amorphous In-Zn oxide (In:Zn = 1:2), O atom (bonded to 1 In and 2 Zn at 1.92 to 2.08 Å), defect-free, quenched sample 4 by HSE06 on r²SCAN geometries (remark: such values missed their lab check; a learned potential made the glass) -> C_Q (e²qQ/h) of ¹⁷O 4.81 MHz
a-In-Ga-O (cation ratio In:Ga = 1:5), O atom (bonded to 1 In and 2 Ga; 3.99 Å from the defect) (the lower in coupling of 2 such) at interstitial H (charge +1; as a hydroxyl; nearest metals Ga at 2.4 Å, Ga at 2.6 Å, Ga at 2.7 Å, In at 2.8 Å and In at 2.9 Å) by LAK on r²SCAN geometries (remark: such values missed their lab check; a learned potential made the glass) -> C_Q (e²qQ/h) of ¹⁷O 4.25 MHz
a-In-Zn-O (cation ratio In:Zn = 1:1), O atom (bonded to 2 In and 1 Zn at 1.98 to 2.06 Å), melt-quench model no. 7, without defects by HSE06 on r²SCAN geometries (remark: such values missed their lab check; a learned potential made the glass) -> C_Q (e²qQ/h) of ¹⁷O 5.66 MHz
amorphous indium gallium zinc oxide with an atomic ratio of In:Ga:Zn = 1:4:1, O atom (of a hydroxyl; neighbours Ga at 1.87 Å (which has 4 O), In at 2.25 Å (6 O); H at 0.971 Å; 0.97 Å from the defect) at interstitial H (charge +1; as a hydroxyl; nearest metals Ga at 2.3 Å, In at 2.8 Å, Ga at 3.0 Å, Zn at 3.1 Å and Ga at 3.2 Å) by HSE06 on r²SCAN geometries (remark: such values missed their lab check; a learned potential made the glass; includes a lasting rearrangement of the glass) -> C_Q (e²qQ/h) of ¹⁷O 7.89 MHz, EFG asymmetry parameter η 0.62
a-In-Ga-O (cation ratio In:Ga = 1:2), O atom (bonded to 3 In; to 3 In and 1 Ga without the defect; 2.27 Å from the defect) at an O vacancy (charge 0; the missing O was bonded to 3 In and 1 Ga; nearest metals Ga at 1.8 Å, In at 2.0 Å, In at 2.0 Å, In at 2.8 Å and In at 3.6 Å) by r2SCAN (remark: such values missed their lab check; a learned potential made the glass) -> C_Q (e²qQ/h) of ¹⁷O 3.34 MHz, EFG asymmetry parameter η 0.56
amorphous In-Ga-Zn oxide (In:Ga:Zn = 4:1:1), O atom (of a hydroxyl; neighbours Zn at 2.12 Å (which has 5 O), In at 2.18 Å (5 O), In at 2.34 Å (6 O); H at 0.987 Å; 0.99 Å from the defect) at interstitial H (charge +1; as a hydroxyl; nearest metals In at 2.5 Å, Zn at 2.5 Å, In at 2.6 Å, In at 2.8 Å and In at 3.0 Å) by HSE06 on r²SCAN geometries (remark: such values missed their lab check; a learned potential made the glass) -> C_Q (e²qQ/h) of ¹⁷O -4.39 MHz, EFG asymmetry parameter η 0.62
a-Ga-Zn-O (cation ratio Ga:Zn = 1:1), O atom (bonded to 2 Ga and 1 Zn; 3.24 Å from the defect) at interstitial H (charge +1; as a hydroxyl; nearest metals Ga at 2.4 Å, Ga at 2.5 Å, Ga at 2.6 Å, Zn at 2.9 Å and Zn at 3.1 Å) by HSE06 on r²SCAN geometries (remark: such values missed their lab check; a learned potential made the glass; includes a lasting rearrangement of the glass) -> C_Q (e²qQ/h) of ¹⁷O 5.60 MHz
amorphous indium gallium zinc oxide with an atomic ratio of In:Ga:Zn = 1:3:6, O atom (bonded to 1 In, 2 Ga and 1 Zn; 2.73 Å from the defect) at an O vacancy (charge +2; the missing O was bonded to 1 Ga and 2 Zn; nearest metals Zn at 2.3 Å, Zn at 2.4 Å, Ga at 2.5 Å, Zn at 2.9 Å and Ga at 3.0 Å) by HSE06 on r²SCAN geometries (remark: such values missed their lab check; a learned potential made the glass) -> C_Q (e²qQ/h) of ¹⁷O 1.88 MHz
a-Ga-Zn-O (cation ratio Ga:Zn = 5:1), O atom (bonded to 3 Ga; 3.24 Å from the defect) at interstitial H (charge -1; as H on metal; nearest metals Ga at 1.5 Å, Ga at 2.7 Å, Ga at 2.8 Å, Ga at 3.2 Å and Zn at 3.4 Å) by HSE06 on r²SCAN geometries (remark: such values missed their lab check; a learned potential made the glass; usually not the lowest form at this charge) -> C_Q (e²qQ/h) of ¹⁷O 6.03 MHz
a-In-Zn-O (cation ratio In:Zn = 1:3), O atom (bonded to 1 In and 3 Zn; to 2 In and 2 Zn without the defect; 3.86 Å from the defect) at interstitial H (charge -1; as a hydroxyl; nearest metals Zn at 2.4 Å, Zn at 2.9 Å, In at 2.9 Å, Zn at 2.9 Å and In at 3.0 Å) by r2SCAN (remark: such values missed their lab check; a learned potential made the glass; it may ionize in a larger cell; metals trap two of the electrons, and in HSE06 such forms are almost never as stable as charge +1; includes a lasting rearrangement of the glass; the sign means little, as η is near 1) -> C_Q (e²qQ/h) of ¹⁷O 2.91 MHz, EFG asymmetry parameter η 0.98
a-In-Zn-O (cation ratio In:Zn = 2:1), O atom (bonded to 3 In and 1 Zn; 3.97 Å from the defect) at interstitial H (charge -1; as H on metal; nearest metals In at 1.9 Å, In at 1.9 Å, In at 2.5 Å, In at 3.1 Å and In at 3.4 Å) by HSE06 on r²SCAN geometries (remark: such values missed their lab check; a learned potential made the glass; the structure isn't a minimum in HSE06; usually not the lowest form at this charge; includes a lasting rearrangement of the glass) -> C_Q (e²qQ/h) of ¹⁷O -2.64 MHz
a-Ga-Zn-O (cation ratio Ga:Zn = 2:1), O atom (bonded to 2 Ga and 1 Zn; 3.87 Å from the defect) at an O vacancy holding one H (charge +1; as H on metal; the missing O was bonded to 2 Ga and 1 Zn; nearest metals Ga at 1.7 Å, Zn at 2.0 Å, Ga at 2.5 Å, Zn at 2.9 Å and Ga at 3.1 Å) by r2SCAN (remark: such values missed their lab check; a learned potential made the glass; includes a lasting rearrangement of the glass) -> C_Q (e²qQ/h) of ¹⁷O 5.41 MHz, EFG asymmetry parameter η 0.32
amorphous indium gallium zinc oxide with an atomic ratio of In:Ga:Zn = 3:2:1, O atom (bonded to 1 Ga and 3 Zn at 1.88 to 2.05 Å), melt-quench model no. 8, without defects by r2SCAN (remark: such values missed their lab check; a learned potential made the glass) -> C_Q (e²qQ/h) of ¹⁷O -2.15 MHz, EFG asymmetry parameter η 0.55
a-In-Ga-O (cation ratio In:Ga = 2:1), O atom (bonded to 1 In and 2 Ga; 3.32 Å from the defect) at interstitial H (charge -1; as a hydroxyl; nearest metals Ga at 2.6 Å, In at 2.7 Å, In at 2.7 Å, In at 2.8 Å and Ga at 3.0 Å) by LAK on r²SCAN geometries (remark: such values missed their lab check; a learned potential made the glass; it may ionize in a larger cell; metals trap two of the electrons, and in HSE06 such forms are almost never as stable as charge +1) -> C_Q (e²qQ/h) of ¹⁷O 5.74 MHz
a-In-Zn-O (cation ratio In:Zn = 1:5), O atom (bonded to 4 Zn at 1.94 to 2.00 Å) (the 2nd highest in coupling of 3 such), melt-quench model no. 3, without defects by HSE06 on r²SCAN geometries (remark: such values missed their lab check; a learned potential made the glass; the sign means little, as η is near 1) -> C_Q (e²qQ/h) of ¹⁷O 1.58 MHz
amorphous indium gallium zinc oxide with an atomic ratio of In:Ga:Zn = 2:3:1, O atom (of a hydroxyl; neighbours Ga at 1.91 Å (which has 5 O), In at 2.37 Å (6 O); H at 0.974 Å; 0.97 Å from the defect) at interstitial H (charge +1; as a hydroxyl; nearest metals Ga at 2.3 Å, Ga at 2.6 Å, In at 2.6 Å, In at 3.0 Å and Ga at 3.0 Å) by r2SCAN (remark: such values missed their lab check; a learned potential made the glass; the sign means little, as η is near 1) -> C_Q (e²qQ/h) of ¹⁷O 6.19 MHz, EFG asymmetry parameter η 0.85
glassy Ga2O3, O atom (bonded to 3 Ga; 3.61 Å from the defect) at interstitial H (charge -1; as a hydroxyl; nearest metals Ga at 2.4 Å, Ga at 2.5 Å, Ga at 2.7 Å, Ga at 3.3 Å and Ga at 3.3 Å) by r2SCAN (remark: such values missed their lab check; a learned potential made the glass; metals trap two of the electrons; includes a lasting rearrangement of the glass) -> C_Q (e²qQ/h) of ¹⁷O 5.37 MHz, EFG asymmetry parameter η 0.38
glassy In2O3, O atom (bonded to 4 In at 2.15 to 2.34 Å), melt-quench model no. 5, without defects by r2SCAN (remark: such values missed their lab check; a learned potential made the glass) -> C_Q (e²qQ/h) of ¹⁷O -3.21 MHz, EFG asymmetry parameter η 0.75
a-In-Ga-O (cation ratio In:Ga = 3:1), O atom (bonded to 2 In and 1 Ga at 1.83 to 2.20 Å), melt-quench model no. 6, without defects by r2SCAN (remark: such values missed their lab check; a learned potential made the glass; the sign means little, as η is near 1) -> C_Q (e²qQ/h) of ¹⁷O -3.49 MHz, EFG asymmetry parameter η 0.92
glassy InGaZnO4, O atom (bonded to 1 In and 2 Ga; 3.19 Å from the defect) at interstitial H (charge -1; as a hydroxyl; nearest metals Ga at 2.6 Å, Ga at 2.7 Å, In at 2.9 Å, Ga at 3.0 Å and Ga at 3.4 Å) by r2SCAN (remark: such values missed their lab check; a learned potential made the glass; metals trap two of the electrons, and in HSE06 such forms are almost never as stable as charge +1; includes a lasting rearrangement of the glass) -> C_Q (e²qQ/h) of ¹⁷O 4.34 MHz, EFG asymmetry parameter η 0.55
amorphous indium gallium zinc oxide with an atomic ratio of In:Ga:Zn = 2:1:1, O atom (bonded to 2 In, 1 Ga and 1 Zn; 2.86 Å from the defect) at interstitial H (charge -1; as H on metal; nearest metals In at 1.8 Å, In at 2.1 Å, In at 2.8 Å, Ga at 3.1 Å and In at 3.2 Å) by LAK on r²SCAN geometries (remark: such values missed their lab check; a learned potential made the glass; usually not the lowest form at this charge) -> C_Q (e²qQ/h) of ¹⁷O -3.21 MHz
a-Ga-Zn-O (cation ratio Ga:Zn = 1:2), O atom (bonded to 2 Ga and 1 Zn; 3.62 Å from the defect) at an O vacancy (charge 0; the missing O was bonded to 1 Ga and 3 Zn; nearest metals Ga at 1.4 Å, Zn at 2.0 Å, Zn at 2.4 Å, Zn at 2.5 Å and Ga at 3.4 Å) by LAK on r²SCAN geometries (remark: such values missed their lab check; a learned potential made the glass; includes a lasting rearrangement of the glass) -> C_Q (e²qQ/h) of ¹⁷O 4.71 MHz
amorphous indium gallium zinc oxide with an atomic ratio of In:Ga:Zn = 1:2:1, O atom (bonded to 2 Ga and 1 Zn; 2.74 Å from the defect) at an O vacancy holding one H (charge -1; as H on metal; the missing O was bonded to 1 In and 2 Zn; nearest metals Zn at 1.7 Å, Zn at 1.9 Å, In at 2.3 Å, Ga at 3.3 Å and Ga at 3.7 Å) by LAK on r²SCAN geometries (remark: such values missed their lab check; a learned potential made the glass; metals trap two of the electrons, and in HSE06 such forms are almost never as stable as charge +1) -> C_Q (e²qQ/h) of ¹⁷O 3.69 MHz
amorphous indium gallium zinc oxide with an atomic ratio of In:Ga:Zn = 5:1:6, O atom (bonded to 1 In, 1 Ga and 2 Zn; 3.09 Å from the defect) at an O vacancy (charge +2; the missing O was bonded to 4 Zn; nearest metals Zn at 2.0 Å, Zn at 2.1 Å, Zn at 2.1 Å, Zn at 2.3 Å and Ga at 3.3 Å) by HSE06 on r²SCAN geometries (remark: such values missed their lab check; a learned potential made the glass; the sign means little, as η is near 1) -> C_Q (e²qQ/h) of ¹⁷O -2.45 MHz
amorphous indium gallium zinc oxide with an atomic ratio of In:Ga:Zn = 1:1:2, O atom (bonded to 1 In and 2 Ga; 3.69 Å from the defect) at an O vacancy with one H 4.8 Å away (charge -1; as H on metal; the missing O was bonded to 1 In and 2 Zn; the metals nearest to the vacant site are In at 1.4 Å, Zn at 2.0 Å, Zn at 2.5 Å, Zn at 3.1 Å and Zn at 3.3 Å) by r2SCAN (remark: such values missed their lab check; a learned potential made the glass; metals trap two of the electrons, and in HSE06 such forms are almost never as stable as charge +1) -> C_Q (e²qQ/h) of ¹⁷O 4.90 MHz, EFG asymmetry parameter η 0.32
amorphous In-Ga oxide (In:Ga = 1:1), O atom (bonded to 2 In and 2 Ga at 1.95 to 2.28 Å), defect-free, quenched sample 5 by r2SCAN (remark: such values missed their lab check; a learned potential made the glass) -> C_Q (e²qQ/h) of ¹⁷O 1.91 MHz, EFG asymmetry parameter η 0.56
amorphous In-Ga-Zn oxide (In:Ga:Zn = 10:1:1), O atom (bonded to 3 In and 1 Zn; 2.68 Å from the defect) at an O vacancy with one H 2.5 Å away (charge -1; as H on metal; the missing O was bonded to 3 In and 1 Ga; the metals nearest to the vacant site are Ga at 1.6 Å, In at 2.1 Å, In at 2.2 Å, In at 2.4 Å and In at 3.6 Å) by LAK on r²SCAN geometries (remark: such values missed their lab check; a learned potential made the glass; the structure isn't a minimum in HSE06; metals trap two of the electrons, and in HSE06 such forms are almost never as stable as charge +1) -> C_Q (e²qQ/h) of ¹⁷O 1.14 MHz
amorphous In-Ga-Zn oxide (In:Ga:Zn = 2:1:2), O atom (bonded to 2 In, 1 Ga and 1 Zn; 2.88 Å from the defect) at interstitial H (charge +1; as a hydroxyl; nearest metals In at 2.5 Å, In at 2.5 Å, In at 2.7 Å, Zn at 3.0 Å and In at 3.3 Å) by LAK on r²SCAN geometries (remark: such values missed their lab check; a learned potential made the glass) -> C_Q (e²qQ/h) of ¹⁷O -2.59 MHz